Simulation summary

* Ta in Im-3m, No. 229, at 10 GPa: GGA-PBE density of states N(E) averaged over approximately EF ± 0.2 eV 1.285 states/eV per atom, ⟨vF⟩ 6.231 10⁵ m/s, orientationally averaged unscreened plasma frequency 9.206 eV, directionally averaged resistivity–mean free path product 4.079 10⁻¹⁶ Ω m²; vs lab value: Ta (Im-3m) at ambient pressure: plasma energy 6.2 eV
* GeGa2Te4 in I-4m2, No. 119: r²SCAN density of states N(E) averaged over approximately EF ± 0.2 eV 0.532 states/eV per atom